Relaxed structures from a DFT study of the reaction O-AlMe(OiPr)* + H2 → O-AlH(OiPr)* + CH4 (co-reactant's ligand exchange; following O-H* + AlMe2(OiPr) → O-AlMe(OiPr)* + CH4; the grafted Al is bonded to one O and one OH of the surface) on α-cristobalite SiO2(101) with 4.9 single silanols per nm²

They can include metastable forms, forms that only their symmetry keeps from distorting, and reference structures, such as a clean host or a free molecule. Many lattices were held, and may come from another functional. Learned potentials proposed many of the starting structures, and made any amorphous part.

A slab (1 Al, 4 C, 27 H, 65 O and 32 Si atoms), relaxed in r2SCAN+rVV10 with the first 40 atoms held:
129
Lattice="12.8567 0 0 -2.0524 12.6918 0 0 0 25" pbc="T T F"
H 7.08 2.814 6
H 3.353 5.987 6
H -0.375 9.16 6
H 8.755 12.333 6
H 1.73 0.184 6.474
H 10.859 3.357 6.474
H 7.132 6.53 6.474
H 3.405 9.703 6.474
O 5.86 1.102 7.332
O 2.133 4.275 7.332
O 11.262 7.448 7.332
O 7.535 10.621 7.332
Si 6.589 2.542 7.355
Si 2.862 5.715 7.355
Si -0.866 8.888 7.355
Si 8.264 12.061 7.355
Si 2.254 0.294 7.843
O 9.266 0.518 7.774
Si 11.383 3.467 7.843
O 5.539 3.691 7.774
Si 7.656 6.64 7.843
O 1.812 6.864 7.774
Si 3.929 9.813 7.843
O 10.942 10.037 7.774
O 0 2.816 7.898
O 9.129 5.989 7.898
O 5.402 9.162 7.898
O 1.675 12.335 7.898
Si 5.232 0.017 8.345
O 2.383 1.84 8.29
Si 1.505 3.19 8.345
O 11.512 5.013 8.29
Si 10.634 6.363 8.345
O 7.785 8.186 8.29
Si 6.907 9.536 8.345
O 4.058 11.358 8.29
O 7.806 2.577 8.414
O 4.078 5.75 8.414
O 0.351 8.923 8.414
O 9.48 12.096 8.414
Si 9.106 1.719 8.855
O 10.408 2.675 8.868
Si 5.379 4.895 8.855
O 6.682 5.85 8.865
Si 1.65 8.063 8.851
O 2.953 9.021 8.865
Si 10.783 11.237 8.857
O -0.776 12.196 8.865
O 5.217 0.673 9.819
O 1.519 3.832 9.823
O 10.647 7.002 9.826
O 6.94 10.189 9.819
O 1.456 7.459 10.335
O 8.916 1.148 10.362
O 5.196 4.345 10.363
O 10.605 10.655 10.355
O 0.029 2.197 11.242
O 9.175 5.353 11.249
O 5.446 8.527 11.199
Si 6.25 9.929 11.244
Si 4.516 0.464 11.258
Si 0.83 3.608 11.26
Si 9.965 6.769 11.264
O 1.675 11.746 11.256
O 3.553 1.701 11.614
O -0.186 4.83 11.566
O 8.948 7.984 11.584
O 5.222 11.138 11.569
Si 9.384 1.367 11.9
Si 5.638 4.573 11.906
Si 1.912 7.717 11.869
Si 11.066 10.881 11.897
O 3.386 7.112 12.145
O 10.849 0.771 12.182
O 7.105 3.957 12.184
O 2.039 9.289 12.176
O -0.329 10.277 12.192
O -1.69 12.455 12.239
O 5.729 0.472 12.347
O 9.461 2.929 12.287
O 5.772 6.143 12.285
Si 12.408 1.147 12.39
O 1.968 3.64 12.404
Si 8.656 4.325 12.399
O 11.116 6.796 12.401
Si 4.926 7.512 12.363
O 7.387 9.958 12.393
Si 1.229 10.675 12.412
Si -0.407 5.936 12.731
Si 8.723 9.102 12.738
Si 4.982 12.298 12.654
O 8.322 0.551 12.838
Si 3.302 2.801 12.795
O 4.565 3.821 12.843
O 0.857 6.942 12.823
O 9.983 10.108 12.827
O -0.189 1.819 13.849
O 5.159 8.272 13.797
O 1.602 11.277 13.833
O 8.914 5.011 13.856
O -0.751 5.198 14.143
O 4.564 11.498 14.081
H 0.719 1.747 14.188
O 2.975 2.125 14.212
H 9.832 4.978 14.168
H 6.054 8.185 14.161
O 8.369 8.376 14.154
H 4.93 10.599 14.178
H -0.325 4.35 14.319
H 8.746 7.503 14.314
H 3.668 1.55 14.667
H 6.823 2.227 14.691
Al 2.824 11.626 15.008
H -0.451 12.194 15.221
O 4.799 0.64 15.331
H 5.51 3.243 15.305
C 6.28 2.522 15.594
H -1.003 12.361 15.694
H 3.402 9.363 16.062
C 5.648 1.317 16.268
H 6.982 3.019 16.269
C 3.122 10.354 16.441
H 6.45 0.625 16.576
H 2.216 10.21 17.04
H 3.913 10.666 17.132
H 4.02 2.368 17.201
C 4.837 1.7 17.492
H 4.406 0.812 17.962
H 5.46 2.215 18.228

A slab (1 Al, 4 C, 27 H, 65 O and 32 Si atoms), relaxed in r2SCAN+rVV10 with the first 40 atoms held:
129
Lattice="12.8567 0 0 -2.0524 12.6918 0 0 0 25" pbc="T T F"
H 7.08 2.814 6
H 3.353 5.987 6
H -0.375 9.16 6
H 8.755 12.333 6
H 1.73 0.184 6.474
H 10.859 3.357 6.474
H 7.132 6.53 6.474
H 3.405 9.703 6.474
O 5.86 1.102 7.332
O 2.133 4.275 7.332
O 11.262 7.448 7.332
O 7.535 10.621 7.332
Si 6.589 2.542 7.355
Si 2.862 5.715 7.355
Si -0.866 8.888 7.355
Si 8.264 12.061 7.355
Si 2.254 0.294 7.843
O 9.266 0.518 7.774
Si 11.383 3.467 7.843
O 5.539 3.691 7.774
Si 7.656 6.64 7.843
O 1.812 6.864 7.774
Si 3.929 9.813 7.843
O 10.942 10.037 7.774
O 0 2.816 7.898
O 9.129 5.989 7.898
O 5.402 9.162 7.898
O 1.675 12.335 7.898
Si 5.232 0.017 8.345
O 2.383 1.84 8.29
Si 1.505 3.19 8.345
O 11.512 5.013 8.29
Si 10.634 6.363 8.345
O 7.785 8.186 8.29
Si 6.907 9.536 8.345
O 4.058 11.358 8.29
O 7.806 2.577 8.414
O 4.078 5.75 8.414
O 0.351 8.923 8.414
O 9.48 12.096 8.414
Si 9.109 1.721 8.853
O 10.408 2.678 8.867
Si 5.378 4.892 8.854
O 6.679 5.85 8.865
Si 1.65 8.063 8.852
O 2.952 9.021 8.865
Si 10.784 11.236 8.858
O -0.776 12.199 8.864
O 5.216 0.681 9.815
O 1.514 3.852 9.812
O 10.655 7.01 9.821
O 6.911 10.181 9.828
O 5.196 4.309 10.349
O 1.455 7.456 10.334
O 8.94 1.152 10.363
O 10.619 10.654 10.357
O 0.043 2.219 11.246
O 9.151 5.39 11.238
Si 4.511 0.479 11.253
Si 0.829 3.638 11.251
Si 9.961 6.794 11.255
O 5.428 8.558 11.266
Si 6.245 9.951 11.275
O 1.685 11.754 11.262
O 3.535 1.71 11.602
O -0.198 4.849 11.556
O 8.959 8.024 11.561
O 5.238 11.179 11.617
Si 9.416 1.404 11.893
Si 5.646 4.553 11.887
Si 1.917 7.713 11.867
Si 11.085 10.893 11.897
O 3.382 7.091 12.14
O 10.871 0.801 12.209
O 7.115 3.941 12.172
O 5.781 6.127 12.219
O 2.048 9.287 12.165
O -0.312 10.292 12.207
O -1.673 12.47 12.222
O 5.723 0.508 12.343
O 9.5 2.972 12.252
Si 12.437 1.165 12.396
O 1.981 3.693 12.377
Si 8.659 4.345 12.383
O 11.105 6.811 12.4
Si 4.923 7.485 12.384
O 7.404 9.982 12.404
Si 1.251 10.675 12.416
Si -0.417 5.953 12.727
Si 8.74 9.123 12.734
Si 4.996 12.37 12.665
O 8.341 0.616 12.838
Si 3.29 2.821 12.776
O 4.581 3.805 12.842
O 0.849 6.953 12.822
O 9.998 10.132 12.833
O 8.911 5.025 13.844
O 1.648 11.274 13.835
O -0.131 1.822 13.856
O 5.148 8.125 13.863
H 0.799 1.809 14.145
O -0.765 5.21 14.135
O 8.411 8.369 14.141
O 4.575 11.696 14.15
O 2.908 2.15 14.183
H 9.826 4.986 14.161
H 6.052 8.082 14.202
H -0.321 4.374 14.322
H 8.767 7.481 14.264
H 5.225 11.135 14.604
H 3.581 1.573 14.674
H 7.111 1.724 15.01
H 5.915 3.03 14.988
Al 2.823 11.715 15.014
H 7.324 11.994 15.19
H 6.926 10.249 15.303
O 4.65 0.702 15.398
C 6.435 2.316 15.632
C 7.128 11.162 15.868
H 3.158 10.743 16.211
H 7.042 2.876 16.349
C 5.433 1.431 16.355
H 8.015 10.978 16.472
H 6.292 11.399 16.529
H 3.95 2.964 16.644
H 5.979 0.705 16.98
C 4.501 2.234 17.243
H 3.78 1.58 17.738
H 5.067 2.773 18.007

A slab (1 Al, 4 C, 27 H, 65 O and 32 Si atoms), relaxed in r2SCAN+rVV10 with the first 40 atoms held:
129
Lattice="12.8567 0 0 -2.0524 12.6918 0 0 0 25" pbc="T T F"
H 7.08 2.814 6
H 3.353 5.987 6
H -0.375 9.16 6
H 8.755 12.333 6
H 1.73 0.184 6.474
H 10.859 3.357 6.474
H 7.132 6.53 6.474
H 3.405 9.703 6.474
O 5.86 1.102 7.332
O 2.133 4.275 7.332
O 11.262 7.448 7.332
O 7.535 10.621 7.332
Si 6.589 2.542 7.355
Si 2.862 5.715 7.355
Si -0.866 8.888 7.355
Si 8.264 12.061 7.355
Si 2.254 0.294 7.843
O 9.266 0.518 7.774
Si 11.383 3.467 7.843
O 5.539 3.691 7.774
Si 7.656 6.64 7.843
O 1.812 6.864 7.774
Si 3.929 9.813 7.843
O 10.942 10.037 7.774
O 0 2.816 7.898
O 9.129 5.989 7.898
O 5.402 9.162 7.898
O 1.675 12.335 7.898
Si 5.232 0.017 8.345
O 2.383 1.84 8.29
Si 1.505 3.19 8.345
O 11.512 5.013 8.29
Si 10.634 6.363 8.345
O 7.785 8.186 8.29
Si 6.907 9.536 8.345
O 4.058 11.358 8.29
O 7.806 2.577 8.414
O 4.078 5.75 8.414
O 0.351 8.923 8.414
O 9.48 12.096 8.414
Si 9.106 1.718 8.856
O 10.407 2.674 8.867
Si 5.379 4.895 8.855
O 6.681 5.851 8.864
Si 1.651 8.064 8.851
O 2.954 9.02 8.865
Si 10.782 11.237 8.855
O -0.776 12.197 8.864
O 5.217 0.675 9.818
O 1.519 3.834 9.822
O 10.644 7.003 9.825
O 6.939 10.192 9.818
O 1.456 7.462 10.336
O 8.922 1.142 10.363
O 5.198 4.344 10.362
O 10.604 10.65 10.35
O 0.034 2.198 11.243
O 5.457 8.525 11.2
Si 6.256 9.93 11.245
Si 4.521 0.463 11.258
Si 0.833 3.61 11.262
O 9.18 5.354 11.259
Si 9.968 6.772 11.267
O 1.685 11.742 11.253
O 3.553 1.696 11.615
O -0.182 4.831 11.571
O 8.952 7.987 11.592
O 5.222 11.135 11.573
Si 9.392 1.363 11.901
Si 5.644 4.57 11.905
Si 1.92 7.718 11.867
Si 11.075 10.879 11.888
O 3.394 7.111 12.134
O 10.858 0.769 12.186
O 7.11 3.953 12.181
O 2.049 9.289 12.179
O -0.321 10.269 12.175
O -1.679 12.452 12.227
O 5.736 0.476 12.344
O 9.467 2.926 12.282
O 5.779 6.139 12.283
Si 12.418 1.143 12.389
O 1.974 3.64 12.402
Si 8.661 4.32 12.404
O 11.126 6.803 12.397
Si 4.934 7.509 12.361
O 7.397 9.967 12.39
Si 1.234 10.673 12.409
Si -0.401 5.942 12.734
Si 8.73 9.11 12.741
Si 4.985 12.298 12.655
O 8.33 0.545 12.838
Si 3.306 2.799 12.795
O 4.57 3.818 12.841
O 0.868 6.94 12.823
O 9.997 10.109 12.827
O 5.163 8.267 13.797
O 1.594 11.281 13.831
O -0.167 1.803 13.851
O 8.917 4.994 13.866
O -0.75 5.209 14.148
O 4.56 11.503 14.084
H 0.751 1.765 14.167
O 2.978 2.126 14.215
H 9.835 4.967 14.176
H 6.055 8.176 14.165
O 8.366 8.4 14.162
H 4.929 10.607 14.189
H -0.317 4.367 14.333
H 8.805 7.569 14.375
H 6.758 2.25 14.582
H -1.04 8.765 14.592
H 3.673 1.557 14.674
Al 2.811 11.627 15.008
H -0.857 8.366 15.194
O 4.801 0.641 15.338
H 5.506 3.252 15.329
C 6.294 2.522 15.534
H 3.365 9.351 16.049
C 5.713 1.302 16.227
H 7.052 2.999 16.161
C 3.104 10.344 16.435
H 6.537 0.606 16.461
H 2.198 10.212 17.036
H 3.902 10.642 17.124
H 4.158 2.33 17.299
C 4.994 1.657 17.515
H 4.599 0.759 17.997
H 5.67 2.158 18.214

A slab (1 Al, 4 C, 27 H, 65 O and 32 Si atoms), relaxed in r2SCAN+rVV10 with the first 40 atoms held:
129
Lattice="12.8567 0 0 -2.0524 12.6918 0 0 0 25" pbc="T T F"
H 7.08 2.814 6
H 3.353 5.987 6
H -0.375 9.16 6
H 8.755 12.333 6
H 1.73 0.184 6.474
H 10.859 3.357 6.474
H 7.132 6.53 6.474
H 3.405 9.703 6.474
O 5.86 1.102 7.332
O 2.133 4.275 7.332
O 11.262 7.448 7.332
O 7.535 10.621 7.332
Si 6.589 2.542 7.355
Si 2.862 5.715 7.355
Si -0.866 8.888 7.355
Si 8.264 12.061 7.355
Si 2.254 0.294 7.843
O 9.266 0.518 7.774
Si 11.383 3.467 7.843
O 5.539 3.691 7.774
Si 7.656 6.64 7.843
O 1.812 6.864 7.774
Si 3.929 9.813 7.843
O 10.942 10.037 7.774
O 0 2.816 7.898
O 9.129 5.989 7.898
O 5.402 9.162 7.898
O 1.675 12.335 7.898
Si 5.232 0.017 8.345
O 2.383 1.84 8.29
Si 1.505 3.19 8.345
O 11.512 5.013 8.29
Si 10.634 6.363 8.345
O 7.785 8.186 8.29
Si 6.907 9.536 8.345
O 4.058 11.358 8.29
O 7.806 2.577 8.414
O 4.078 5.75 8.414
O 0.351 8.923 8.414
O 9.48 12.096 8.414
Si 9.107 1.719 8.855
O 10.407 2.676 8.868
Si 5.379 4.894 8.855
O 6.681 5.85 8.865
Si 1.651 8.064 8.851
O 2.954 9.021 8.865
Si 10.783 11.237 8.855
O -0.776 12.197 8.864
O 5.219 0.675 9.818
O 1.519 3.837 9.821
O 10.64 7.002 9.826
O 6.937 10.193 9.818
O 1.46 7.462 10.336
O 8.926 1.139 10.36
O 5.196 4.343 10.363
O 10.607 10.65 10.35
O 0.031 2.208 11.247
O 5.456 8.527 11.205
Si 6.253 9.934 11.245
Si 4.52 0.468 11.257
Si 0.832 3.619 11.261
O 9.172 5.362 11.266
Si 9.965 6.776 11.27
O 1.681 11.75 11.257
O 3.554 1.705 11.611
O -0.18 4.842 11.569
O 8.954 7.996 11.595
O 5.218 11.138 11.574
Si 9.394 1.364 11.898
Si 5.644 4.569 11.905
Si 1.922 7.722 11.868
Si 11.078 10.885 11.887
O 3.394 7.113 12.143
O 10.86 0.772 12.192
O 7.108 3.949 12.18
O 2.052 9.294 12.173
O -0.32 10.274 12.182
O -1.675 12.46 12.22
O 5.733 0.481 12.346
O 9.469 2.928 12.272
O 5.779 6.139 12.282
Si 12.42 1.148 12.39
O 1.974 3.65 12.4
Si 8.658 4.319 12.405
O 11.122 6.806 12.4
Si 4.935 7.509 12.365
O 7.394 9.973 12.39
Si 1.236 10.676 12.411
Si -0.401 5.95 12.734
Si 8.73 9.122 12.741
Si 4.984 12.304 12.654
O 8.33 0.549 12.835
Si 3.304 2.805 12.791
O 4.572 3.819 12.846
O 0.865 6.953 12.826
O 9.997 10.121 12.827
O 5.168 8.262 13.803
O 1.6 11.276 13.835
O -0.162 1.801 13.855
O 8.911 4.978 13.872
O -0.743 5.216 14.149
O 4.563 11.516 14.087
H 0.76 1.769 14.162
O 2.967 2.126 14.207
H 9.829 4.955 14.183
H 6.063 8.174 14.165
O 8.365 8.423 14.166
H 4.94 10.625 14.199
H -0.3 4.38 14.338
H 8.846 7.625 14.414
H 3.657 1.547 14.663
H 7.026 1.976 14.825
H -1.287 8.728 14.772
Al 2.816 11.633 15.011
H 5.73 3.142 15.138
H -1.075 8.174 15.224
O 4.772 0.643 15.347
C 6.394 2.408 15.606
H 3.334 9.351 16.046
C 5.58 1.335 16.308
H 7.04 2.932 16.316
C 3.123 10.354 16.437
H 6.27 0.612 16.773
H 3.975 2.622 16.94
H 2.24 10.257 17.078
H 3.959 10.625 17.091
C 4.679 1.912 17.385
H 4.106 1.119 17.872
H 5.265 2.436 18.145

A slab (1 Al, 4 C, 27 H, 65 O and 32 Si atoms), relaxed in r2SCAN+rVV10 with the first 40 atoms held:
129
Lattice="12.8567 0 0 -2.0524 12.6918 0 0 0 25" pbc="T T F"
H 7.08 2.814 6
H 3.353 5.987 6
H -0.375 9.16 6
H 8.755 12.333 6
H 1.73 0.184 6.474
H 10.859 3.357 6.474
H 7.132 6.53 6.474
H 3.405 9.703 6.474
O 5.86 1.102 7.332
O 2.133 4.275 7.332
O 11.262 7.448 7.332
O 7.535 10.621 7.332
Si 6.589 2.542 7.355
Si 2.862 5.715 7.355
Si -0.866 8.888 7.355
Si 8.264 12.061 7.355
Si 2.254 0.294 7.843
O 9.266 0.518 7.774
Si 11.383 3.467 7.843
O 5.539 3.691 7.774
Si 7.656 6.64 7.843
O 1.812 6.864 7.774
Si 3.929 9.813 7.843
O 10.942 10.037 7.774
O 0 2.816 7.898
O 9.129 5.989 7.898
O 5.402 9.162 7.898
O 1.675 12.335 7.898
Si 5.232 0.017 8.345
O 2.383 1.84 8.29
Si 1.505 3.19 8.345
O 11.512 5.013 8.29
Si 10.634 6.363 8.345
O 7.785 8.186 8.29
Si 6.907 9.536 8.345
O 4.058 11.358 8.29
O 7.806 2.577 8.414
O 4.078 5.75 8.414
O 0.351 8.923 8.414
O 9.48 12.096 8.414
Si 9.106 1.719 8.855
O 10.407 2.675 8.868
Si 5.379 4.894 8.855
O 6.681 5.85 8.865
Si 1.651 8.064 8.851
O 2.954 9.021 8.866
Si 10.783 11.237 8.856
O -0.776 12.197 8.865
O 5.22 0.677 9.818
O 1.52 3.837 9.821
O 10.644 7.001 9.827
O 6.936 10.193 9.818
O 1.458 7.459 10.335
O 8.919 1.143 10.361
O 5.197 4.344 10.363
O 10.607 10.651 10.352
O 0.024 2.214 11.246
O 5.447 8.533 11.203
Si 6.25 9.936 11.245
Si 4.517 0.472 11.255
Si 0.83 3.622 11.259
O 9.169 5.365 11.264
Si 9.964 6.779 11.268
O 1.673 11.756 11.252
O 3.553 1.711 11.605
O -0.18 4.85 11.562
O 8.954 8.001 11.587
O 5.218 11.143 11.572
Si 9.388 1.369 11.898
Si 5.64 4.574 11.907
Si 1.915 7.726 11.867
Si 11.071 10.889 11.891
O 3.387 7.119 12.147
O 10.853 0.774 12.186
O 7.105 3.958 12.189
O 2.046 9.3 12.164
O -0.326 10.281 12.189
O -1.681 12.466 12.217
O 5.727 0.481 12.347
O 9.464 2.932 12.275
O 5.772 6.144 12.28
Si 12.412 1.153 12.387
O 1.971 3.654 12.399
Si 8.656 4.325 12.406
O 11.117 6.808 12.404
Si 4.928 7.515 12.365
O 7.389 9.971 12.392
Si 1.231 10.682 12.405
Si -0.404 5.952 12.731
Si 8.727 9.12 12.739
Si 4.981 12.307 12.654
O 8.325 0.555 12.836
Si 3.3 2.807 12.79
O 4.567 3.823 12.846
O 0.857 6.961 12.826
O 9.987 10.126 12.829
O 5.163 8.268 13.802
O 1.605 11.282 13.828
O -0.178 1.81 13.851
O 8.914 4.991 13.871
O -0.745 5.211 14.142
O 4.563 11.515 14.087
H 0.733 1.745 14.181
O 2.966 2.123 14.202
H 9.832 4.961 14.181
H 6.06 8.183 14.161
O 8.366 8.4 14.156
H 4.936 10.621 14.193
H -0.301 4.375 14.33
H 8.787 7.555 14.353
H 3.654 1.544 14.659
H 7.071 1.915 14.889
Al 2.817 11.632 15.011
H 5.779 3.106 15.112
H -0.486 12.089 15.188
O 4.765 0.64 15.353
C 6.412 2.379 15.629
H -1.1 12.215 15.593
H 3.357 9.353 16.039
C 5.553 1.338 16.327
H 7.036 2.915 16.35
C 3.101 10.344 16.433
H 6.213 0.611 16.829
H 3.958 2.672 16.882
H 2.192 10.214 17.03
H 3.898 10.629 17.128
C 4.63 1.954 17.363
H 4.024 1.184 17.845
H 5.204 2.478 18.132

A slab (1 Al, 4 C, 25 H, 65 O and 32 Si atoms), relaxed in r2SCAN+rVV10 with the first 40 atoms held:
127
Lattice="12.8567 0 0 -2.0524 12.6918 0 0 0 25" pbc="T T F"
H 7.08 2.814 6
H 3.353 5.987 6
H -0.375 9.16 6
H 8.755 12.333 6
H 1.73 0.184 6.474
H 10.859 3.357 6.474
H 7.132 6.53 6.474
H 3.405 9.703 6.474
O 5.86 1.102 7.332
O 2.133 4.275 7.332
O 11.262 7.448 7.332
O 7.535 10.621 7.332
Si 6.589 2.542 7.355
Si 2.862 5.715 7.355
Si -0.866 8.888 7.355
Si 8.264 12.061 7.355
Si 2.254 0.294 7.843
O 9.266 0.518 7.774
Si 11.383 3.467 7.843
O 5.539 3.691 7.774
Si 7.656 6.64 7.843
O 1.812 6.864 7.774
Si 3.929 9.813 7.843
O 10.942 10.037 7.774
O 0 2.816 7.898
O 9.129 5.989 7.898
O 5.402 9.162 7.898
O 1.675 12.335 7.898
Si 5.232 0.017 8.345
O 2.383 1.84 8.29
Si 1.505 3.19 8.345
O 11.512 5.013 8.29
Si 10.634 6.363 8.345
O 7.785 8.186 8.29
Si 6.907 9.536 8.345
O 4.058 11.358 8.29
O 7.806 2.577 8.414
O 4.078 5.75 8.414
O 0.351 8.923 8.414
O 9.48 12.096 8.414
Si 9.107 1.719 8.856
O 10.407 2.675 8.868
Si 5.379 4.895 8.855
O 6.681 5.85 8.865
Si 1.651 8.064 8.851
O 2.954 9.021 8.865
Si 10.782 11.237 8.856
O -0.776 12.197 8.865
O 5.22 0.677 9.817
O 1.518 3.836 9.821
O 10.646 7.002 9.826
O 6.936 10.191 9.819
O 1.458 7.462 10.336
O 8.924 1.146 10.364
O 5.197 4.344 10.363
O 10.604 10.649 10.35
O 0.025 2.211 11.248
O 5.446 8.533 11.204
Si 6.25 9.935 11.247
Si 4.517 0.47 11.255
Si 0.829 3.621 11.259
O 9.169 5.363 11.258
Si 9.963 6.777 11.265
O 1.675 11.754 11.251
O 3.552 1.709 11.606
O -0.182 4.847 11.563
O 8.951 7.997 11.583
O 5.22 11.144 11.574
Si 9.389 1.372 11.902
Si 5.639 4.574 11.906
Si 1.914 7.726 11.868
Si 11.07 10.884 11.889
O 3.385 7.117 12.148
O 10.854 0.779 12.197
O 7.104 3.959 12.189
O 2.045 9.299 12.17
O -0.326 10.277 12.182
O -1.684 12.46 12.218
O 5.728 0.482 12.346
O 9.463 2.935 12.28
O 5.771 6.144 12.28
Si 12.416 1.15 12.392
O 1.971 3.653 12.399
Si 8.655 4.328 12.404
O 11.114 6.806 12.402
Si 4.926 7.515 12.365
O 7.39 9.969 12.393
Si 1.229 10.682 12.407
Si -0.406 5.951 12.731
Si 8.726 9.114 12.738
Si 4.981 12.308 12.655
O 8.324 0.556 12.838
Si 3.3 2.807 12.789
O 4.567 3.822 12.845
O 0.855 6.96 12.826
O 9.987 10.119 12.828
O 5.161 8.268 13.802
O 1.597 11.285 13.828
O -0.161 1.803 13.855
O 8.913 5.004 13.865
O -0.749 5.213 14.143
O 4.559 11.518 14.088
H 0.761 1.77 14.161
O 2.962 2.125 14.202
H 9.831 4.972 14.176
H 6.058 8.185 14.162
O 8.369 8.388 14.153
H 4.932 10.624 14.197
H -0.302 4.38 14.337
H 8.764 7.526 14.327
H 3.651 1.546 14.66
H 7.037 1.963 14.851
Al 2.809 11.635 15.009
H 5.736 3.132 15.129
O 4.765 0.645 15.349
C 6.391 2.404 15.615
H 3.338 9.351 16.026
C 5.565 1.339 16.315
H 7.026 2.935 16.331
C 3.104 10.345 16.427
H 6.247 0.614 16.789
H 3.965 2.64 16.93
H 2.207 10.224 17.045
H 3.92 10.618 17.105
C 4.658 1.924 17.382
H 4.074 1.137 17.865
H 5.241 2.443 18.147

A slab (1 Al, 3 C, 23 H, 65 O and 32 Si atoms), relaxed in r2SCAN+rVV10 with the first 40 atoms held:
124
Lattice="12.8567 0 0 -2.0524 12.6918 0 0 0 25" pbc="T T F"
H 7.08 2.814 6
H 3.353 5.987 6
H -0.375 9.16 6
H 8.755 12.333 6
H 1.73 0.184 6.474
H 10.859 3.357 6.474
H 7.132 6.53 6.474
H 3.405 9.703 6.474
O 5.86 1.102 7.332
O 2.133 4.275 7.332
O 11.262 7.448 7.332
O 7.535 10.621 7.332
Si 6.589 2.542 7.355
Si 2.862 5.715 7.355
Si -0.866 8.888 7.355
Si 8.264 12.061 7.355
Si 2.254 0.294 7.843
O 9.266 0.518 7.774
Si 11.383 3.467 7.843
O 5.539 3.691 7.774
Si 7.656 6.64 7.843
O 1.812 6.864 7.774
Si 3.929 9.813 7.843
O 10.942 10.037 7.774
O 0 2.816 7.898
O 9.129 5.989 7.898
O 5.402 9.162 7.898
O 1.675 12.335 7.898
Si 5.232 0.017 8.345
O 2.383 1.84 8.29
Si 1.505 3.19 8.345
O 11.512 5.013 8.29
Si 10.634 6.363 8.345
O 7.785 8.186 8.29
Si 6.907 9.536 8.345
O 4.058 11.358 8.29
O 7.806 2.577 8.414
O 4.078 5.75 8.414
O 0.351 8.923 8.414
O 9.48 12.096 8.414
Si 9.106 1.719 8.856
O 10.408 2.675 8.868
Si 5.379 4.895 8.856
O 6.682 5.85 8.864
Si 1.65 8.063 8.851
O 2.953 9.02 8.865
Si 10.782 11.237 8.857
O -0.776 12.197 8.864
O 5.218 0.672 9.82
O 1.519 3.836 9.82
O 10.646 7.002 9.826
O 6.939 10.192 9.817
O 1.453 7.458 10.334
O 8.92 1.149 10.364
O 5.196 4.351 10.366
O 10.606 10.654 10.354
O 0.039 2.193 11.239
O 5.453 8.522 11.192
Si 6.254 9.926 11.243
Si 4.519 0.465 11.259
Si 0.831 3.61 11.257
O 9.181 5.348 11.253
Si 9.967 6.768 11.265
O 1.677 11.748 11.262
O 3.556 1.703 11.612
O -0.19 4.827 11.565
O 8.947 7.98 11.586
O 5.217 11.129 11.572
Si 9.388 1.365 11.903
Si 5.64 4.576 11.909
Si 1.912 7.715 11.866
Si 11.069 10.877 11.896
O 3.388 7.111 12.134
O 10.856 0.776 12.187
O 7.106 3.96 12.184
O 2.041 9.287 12.173
O -0.326 10.273 12.188
O -1.688 12.451 12.241
O 5.733 0.472 12.347
O 9.458 2.925 12.296
O 5.772 6.144 12.294
Si 12.416 1.146 12.39
O 1.973 3.649 12.396
Si 8.657 4.324 12.405
O 11.121 6.799 12.399
Si 4.925 7.515 12.36
O 7.392 9.959 12.389
Si 1.23 10.672 12.413
Si -0.406 5.934 12.732
Si 8.724 9.099 12.739
Si 4.984 12.293 12.653
O 8.33 0.538 12.836
Si 3.302 2.805 12.791
O 4.569 3.82 12.847
O 0.86 6.938 12.822
O 9.987 10.102 12.827
O -0.17 1.819 13.847
O 5.15 8.289 13.788
O 1.604 11.268 13.838
O 8.912 5.013 13.861
O -0.752 5.196 14.142
O 4.559 11.497 14.084
H 0.747 1.779 14.167
O 2.962 2.128 14.206
H 9.827 4.98 14.178
H 6.038 8.196 14.166
O 8.365 8.376 14.154
H 4.913 10.593 14.179
H -0.336 4.343 14.315
H 8.741 7.502 14.318
H 3.656 1.557 14.665
H 7.062 1.954 14.806
Al 2.822 11.653 14.997
H 5.78 3.138 15.108
O 4.787 0.659 15.334
C 6.435 2.401 15.582
H 3.085 10.645 16.18
C 5.607 1.345 16.293
H 7.087 2.923 16.288
H 6.285 0.613 16.759
H 4.022 2.66 16.923
C 4.717 1.941 17.368
H 4.136 1.161 17.865
H 5.315 2.461 18.122
